rev-vdW-DF2 run on TiWS₂Se₂ (P6̄m2), +2.4% (0001) biaxial strain, out-of-plane dimension fixed finished: computed Eg = 0.0 eV
DFT-HSE06 run on Zr₂₇O₄₉ (P3m1), (112̄0) biaxial strain, ε = +1.6% finished: computed Eg = 0.2 eV
HSE06+D3(BJ) run on C₃₄H₂₂S₄ (C2/m), external pressure of 1 GPa finished: CBM effective mass = 1.62 m0
DFT-PBEsol run on GaCu₃Zr₂ (Fmmm) finished: cell volume per atom = 15 Å3/atom
AM05+SOC run on InFe₄Ti (F4̄3m) (remark: doubtful) finished: magnetic moment = 1.1 μB/atom
DFT-HSE06 run on Mg2Ge5ZnO8 (P4mm), on the lattice of Mg2Sn5ZnO8 finished: computed min. direct gap = 2.224 eV
MACE-MPA-0 (machine-learned potential) run on Al₂Ir₂FeMnTa₂ (P4̄m2) (remark: without LO-TO splitting) finished: highest-frequency Γ mode without LO–TO splitting = 321 cm⁻¹
MS-B86bl run on NiRu₂W₃ (P4/mmm) finished: N(E) within ~0.2 eV of EF = 0.884 states/eV per atom
r2SCAN+D3(BJ) run on Sb₂SSe₂ (C2/m), external pressure of 0.5 GPa finished: CBM effective mass = 0.19 m0
DFT-r2SCAN run on In₈Au (I4/mmm) finished: ΔHf = 0.0 eV atom⁻¹
HISS run on LaFeO3 (Imma) finished: largest atomic spin magnetic moment = 4.251 μB; vs lab value: LaFeO3 (Pnma): ordered moment 4.6 μB (for Fe)
DFT-PBEsol run on BiTeS (C2/m), (001) biaxial strain, ε = +2% finished: E_strain = 3.831 meV/atom, direction-averaged in-plane stress σip (positive for tension) = 0.967 GPa
DSH run on α-CF4 (C2/c) finished: computed min. direct gap = 17.62 eV
DFT (LDA) run on InNa₂H₅ (P4/mmm) finished: frequency of the lowest Γ-point optical mode (negative values denote imaginary frequencies) = -478.5 cm⁻¹
M06-SX run on pyrite-type titanium dioxide finished: computed Eg = 3.4 eV; vs lab value: TiO2 (phase not stated): band gap 3.0 eV (298 K)
DD-PBE0 run on KB₂SbO₆ (R3̄) finished: computed Eg = 7.2 eV